Crystal	Space group	System	Theory	Result
titanite-type CaAlSiO₄F	-	-	DFT (r2SCAN)	mass per unit volume 3.44 g/cc; signed distance to the hull of all other phases (positive above) -2 meV per atom; cohesive energy (E_coh) 6.25 eV atom⁻¹
Mn1 Mo1 N2(111) slab	Pbcm	-	DFT (r2SCAN)	surface energy per unit area 2.39 J/m²
Cu1 Pd2(0001) slab	P3̄m1	slab: large	RPBE	E_ads(O) from RPBE 1.73 eV; ΔE_OH* (RPBE) 1.13 eV; relative adsorption energy E_ad(O) − E_ad(OH) at the RPBE level 0.60 eV
Ba2 Bi1 Na1 Te1	P4/nmm	neutral tellurium-site vacancy	r2SCAN+rVV10	ΔM_tot per vacancy 0.00 Bohr magnetons